DFT results

Q: What does r²SCAN give for RbLiO (space group Pnma, No. 62)?
A: The mass density is 3.56 g/cc, the decomposition energy (negative if stable) is 0 meV/atom and the cohesive energy (E_coh) is 3.24 eV atom⁻¹.

Task: estimate the r²SCAN result for rhombohedral dibismuth tritelluride (space group R3̄m, No. 166).
Answer: mass density 7.28 g/cc, decomposition energy (negative if stable) -64 meV/atom and cohesive energy (E_coh) 2.55 eV atom⁻¹
In the lab, it shows a density of 7.73 g/cm³ (298 K) and a cohesive energy of 2.34 eV per atom (heats of formation).

Q: What does r²SCAN give for TmPtGe2 (space group Immm)?
A: The mass density is 11.20 g/cc and the total DOS at the Fermi energy is 0.26 per eV per atom.

Q: What does r²SCAN give for Y₃AlN₂ (space group P6₃/mmc, No. 194)?
A: The mass density is 4.84 g/cc, the decomposition energy (negative if stable) is 121 meV/atom, the cohesive energy (E_coh) is 5.61 eV atom⁻¹ and the total DOS at the Fermi energy is 0.34 per eV per atom.

Task: estimate the r²SCAN result for Sr₅Ni₂Sb (space group I4/mcm, No. 140).
Answer: mass density 4.34 g/cc, decomposition energy (negative if stable) 100 meV/atom, cohesive energy (E_coh) 2.93 eV atom⁻¹ and total DOS at the Fermi energy 0.67 per eV per atom

Q: What does r²SCAN give for Zn₃BeS₄ (space group I4̄2m, No. 121)?
A: The mass density is 3.81 g/cc, the decomposition energy (negative if stable) is 11 meV/atom and the cohesive energy (E_coh) is 3.52 eV atom⁻¹.

Q: What does r²SCAN give for MnPtZn2 (space group Pmmn)?
A: The mass density is 11.14 g/cc, the decomposition energy (negative if stable) is -39 meV/atom, the cohesive energy (E_coh) is 3.46 eV atom⁻¹ and the total DOS at the Fermi energy is 0.28 per eV per atom.

Q: What does r2SCAN+rVV10 give for CrSi2-type tantalum digermanide?
A: The mass density is 11.36 g/cc, the decomposition energy (negative if stable) is -2 meV/atom, the cohesive energy (E_coh) is 5.73 eV atom⁻¹ and the total DOS at the Fermi energy is 0.39 per eV per atom.
As measured, TaGe2 (P6222) has a density of 11.392 g/cm³ (CrSi2 type, X-ray density).